compound  symmetry  system  theory  remark  result
amorphous Ga₂O₃ (a-Ga₂O₃)  -  Ga atom (neighbours O at 1.94, 1.94, 1.98, 1.99, 2.02 and 2.11 Å; nearest metal Ga at 2.77 Å; 2.63 Å from the defect) at interstitial H (charge 0; as a hydroxyl; nearest metals Ga at 2.1 Å, Ga at 2.5 Å, Ga at 2.6 Å, Ga at 3.0 Å and Ga at 3.0 Å)  HSE06 on r²SCAN geometries  not checked against measurements; a learned potential made the glass; it may ionize in a larger cell; this method's Ga and In couplings were 30 to 70% too small in two measured radicals; the isotropic part lacks core polarization; this form is never the stable one in HSE06  ⁶⁹Ga isotropic hyperfine coupling constant 85.0 MHz; ⁶⁹Ga hyperfine tensor principal component with the smallest absolute value 83.0 MHz; principal ⁶⁹Ga HFCC (middle in magnitude) 83.0 MHz; principal ⁶⁹Ga hyperfine coupling constant of largest magnitude 89.0 MHz
gaseous Ru(acac)(CO)2⁺  -  singlet, cation of: (acetylacetonato)dicarbonylruthenium  ωB97X-D3(BJ)  -  smallest ruthenium–oxygen internuclear separation (central atom to ligand) 1.945 Å; center-to-ligand d_max(Ru–O) 1.962 Å; smallest ruthenium–carbon internuclear separation (central atom to ligand) 1.841 Å; center-to-ligand d_max(Ru–C) 1.958 Å; C–Ru–C angle 90 °; C-Ru-O bond angle (min.) 89 °
the tenth transition state in the aqueous cleavage of the Si-N bond of Si(NH2)3-NHSi(OH)3 (a cluster model of silicon nitride) by water (helped by H3PO4)  -  3 further explicit waters, etchant at 1 mol/L, associative path; at this point: Si-N breaks  B3LYP-D4/C-PCM  -  Si–N_LG distance (LG: leaving group) 2.825 Å; imaginary-mode frequency νi (magnitude) 61 1/cm
a 5-layer stack of WS2 in AbA BcB CaC AcA CbC stacking  -  sites lettered from the bottom, anions in capitals  r²SCAN+rVV10  not checked against measurements  K-valley conduction band edge Ec relative to the vacuum level on the upper side -4.151 eV; projected weight of the lowest-energy conduction band state on layer 1 from the bottom 100 %; projected weight of the lowest-energy conduction band state on layer 2 from the bottom 0.00 %; projected weight of the lowest-energy conduction band state on layer 3 from the bottom 0.00 %; projected weight of the lowest-energy conduction band state on layer 4 from the bottom 0.00 %; projected weight of the lowest-energy conduction band state on layer 5 from the bottom 0.00 %
reduced-density amorphous InGaZnO₄ (ρ = 4.75 g cm⁻³)  -  O atom (bonded to 2 In and 1 Zn; 3.55 Å from the defect) at an O vacancy holding two H (charge 0; as two H on metals; the missing O was bonded to 2 In and 1 Zn; nearest metals In at 2.1 Å, In at 2.5 Å, Zn at 2.5 Å, Zn at 2.6 Å and Zn at 3.7 Å)  LAK on r²SCAN geometries  such values missed their lab check; a learned potential made the glass  ¹⁷O quadrupolar coupling constant C_Q 5.09 MHz
Al₀.₆₇Sc₀.₃₃N:La (12.5 cat%), layered hexagonal structure with the layers fixed flat  -  stress-free, one quasi-random Al26Sc16La6N48 cell  r²SCAN+rVV10  -  unit-cell volume per cation site 24.44 Å3; axial ratio 1.216
tetragonal CaNi₂Si₂  #139  -  r²SCAN + Boltzmann transport  this method missed its lab check  phonon-limited electrical resistivity along a at 673 K 32.7 μΩ·cm; electrical resistivity due to phonon scattering at 673 K, current along c 29.8 μΩ·cm; direction-averaged phonon-limited resistivity at 673 K 31.7 μΩ·cm
aqueous conversion of [Ce(H2PO4)(H2O)7]²⁺ (square antiprismatic, doublet, ligand bound by 1 phosphoryl O, protonated at phosphoryl O ×2) to [Ce(H2PO4)(H2O)6]²⁺ (capped trigonal prismatic, doublet, ligand bound by 1 phosphoryl O, protonated at phosphoryl O ×2)  -  balanced by liquid water; ligand, in any protonation state: phosphate  PBE0-D3(BJ)/SMD//B3LYP-D4 with no outer waters  not checked against measurements  ΔG° at 25 °C -0.6 kJ/mol
clean Ru(0001) surface  -  reaction Hf(NMe2)4 → Hf(NMe2)3* + NMe2* (Hf(NMe2)4 = tetrakis(dimethylamido)hafnium) at a full inhibitor layer of trimethylamine (bound by NMe3 → C3H8N* + ½ H2; 3.2 per nm²), less one molecule per cell,, 1.57 nm² cell, gas at 10 Pa  transition-state theory on optB88-vdW//r²SCAN+rVV10  not checked against measurements; from a constrained structure, not a true saddle; the inhibitors move aside, over an unknown barrier; the product can fall back, so it assumes a further step that takes 1 s; with estimated vibrations  log10 of the site-normalized net reaction rate in s⁻¹ at 150 °C, with competing channels neglected -13.2; log10 of the site-normalized net reaction rate in s⁻¹ at 250 °C, with competing channels neglected -14.5; log10 of the site-normalized net reaction rate in s⁻¹ at 350 °C, with competing channels neglected -15.3
bare Cu(111)  -  surface Cu atom (bonded to 9 Cu; level with the surface's top heavy atom; one of 16 alike)  r²SCAN ΔSCF on r²SCAN+rVV10 geometries  -  BE(Cu 2p3/2) relative to the Fermi edge with single-line experimental calibration 932.48 eV; XPS chemical shift of Cu 2p3/2 from the substrate component -0.32 eV; initial-state contribution to the Cu 2p3/2 core-level shift relative to the substrate peak -0.40 eV; relaxation contribution to the Cu 2p3/2 chemical shift with respect to the substrate peak 0.08 eV
gaseous SnMe3(OiPr)⁻  -  doublet, anion of: isopropoxotrimethyltin  ωB97X-D3(BJ)  the ion is at best metastable  maximum Hirshfeld α − β electron population of any one Me ligand 0.22; Hirshfeld spin population (Nα − Nβ) of the iPrO moiety 0.20
a free-standing (101) film of 7 cation layers cut from monoclinic (P21/c) ZrO2  -  bare  r²SCAN+rVV10  the same calculation in HSE06 missed its lab check; the k-mesh can miss a band edge  ionization energy from the bulk VBM averaged over both surfaces 6.23 eV